Calculated properties

pristine Ag(111), adsorbed product of the step MoCl5 → MoCl4* + Cl*, surface coverage 0.87 nm⁻² by r2SCAN on r2SCAN+rVV10 geometries (remark: may be in another magnetic state; the product may have lower forms) → work function (WF) of the surface with the adsorbed species 5.18 eV
bare TiN(100), intact adsorbed SnCl4, coverage 0.86 per nm² by r2SCAN on r2SCAN+rVV10 geometries → work function (WF) of the surface with the adsorbed species 3.85 eV